Computed values

magnesium aluminate (#227), mode I cleavage on (311), spinel structure, a cut that shares one atomic plane's atoms between the two sides, with O outermost on both sides
functional: PBEsol on rescaled r²SCAN geometries
remark: not checked against measurements; this cut was chosen for its relaxed work, and a flat one may break fewer bonds
maximum traction under rigid separation (estimated at the r2SCAN peak-traction opening): 36.5 GPa